Task: estimate the r2SCAN+rVV10 on r2SCAN geometries result for one impact of a neutral 50 eV Ar atom on GaN(0001), with three Cl for every four top Ga atoms (incident along the normal, aimed at a point 0.1 Å from the highest atom, which is Cl, on a line that passes 0.13 Å from Cl 2.1 Å above the top and 0.40 Å from Ga at the top, slab at 0 K, at the moment of the greatest force on the projectile) (remark: not checked against measurements; one trajectory, not a mean).
Answer: potential energy with respect to the substrate at rest and the projectile at infinite separation 26.06 eV

Q: What does LC-ωPBE-D3(BJ)/SMD//B3LYP-D4 give for the SiF3-NHSi(OH)3 + H3PO4 reaction in water (Si–N bond breaking, silicon nitride cluster model) (associative attack at 1 molar etchant, with 3 more water molecules included explicitly) (remark: this method missed its lab check; another path, with a much lower barrier, may be taken instead; ωB97M-V's Si-N barriers are far below those from measured etch rates)?
A: The free energy of activation ΔG_act (25 °C, max. rise from reactants or any prior minimum) is 37.4 kJ/mol and the per-bond log10 TST rate (rate in s⁻¹) for 1 M etchant at T = 25 °C is 6.2.

Q: What does PBE0-D3(BJ)//ωB97X-D3(BJ) give for the gas-phase protolysis Ir(acac)(cod) + (CH3)3CNH2 → Ir((CH3)3CNH)(cod) + Hacac (Hacac: acetylacetone (enol), acac: acetylacetonate, cod: 1,5-cyclooctadiene) (remark: the same calculation in ωB97M-V missed its lab check on transition metals' reaction enthalpies)?
A: The enthalpy change from reactants to products at 298 K is 138.6 kJ/mol.

Q: What does LAK on r2SCAN geometries give for a Ga atom (bonded to 4 O; 3.05 Å from the defect) at an O vacancy holding one H (charge +1; as H on metal; the missing O was bonded to 3 Ga; nearest metals Ga at 1.9 Å, Ga at 2.1 Å, Ga at 2.1 Å, Ga at 3.0 Å and Ga at 3.2 Å) in amorphous Ga2O3 (remark: such values missed their lab check; a learned potential made the glass)?
A: The quadrupole interaction constant C_Q of the ⁷¹Ga nucleus is -22.1 MHz.